DFT results

Task: estimate the HSE06 result for a (110) film of PbS (about 8 Å thick, with Ge for the outermost Pb).
Answer: calculated energy band gap 1.5 eV

Task: estimate the PET-OMat-S (machine-learned potential) result for hexagonal HfNiAl (space group P-62m, hexagonal).
Answer: mean atomic volume 16 Å^3/atom

Q: What does PBEsol give for a (100)-oriented surface of tetragonal VIr₃ (space group I4/mmm, tetragonal) (film thickness 5.7 Å)?
A: The work function Φ is 5.1 eV.

Q: What does HSE06@PBE give for trigonal MgCdZn₂S₄ (space group P3m1, trigonal)?
A: The calculated minimum direct energy gap is 2.605 eV.